DFT results

[r2SCAN+rVV10] Au (111)/WC-terminated W2C (110) stack: ideal work of separation = 2.77 J m⁻², work of adhesion (capped at twice the metal surface energy) = 2.45 J m⁻², wetting angle = 0 °, metal–substrate distance = 1.73 Å
[r2SCAN+rVV10] rhombohedral GeTe (11-20) covered by LaYO3 (100): ideal work of separation = 1.17 J m⁻², shortest interatomic distance across the interface = 1.89 Å, interfacial dipole energy = -1.80 eV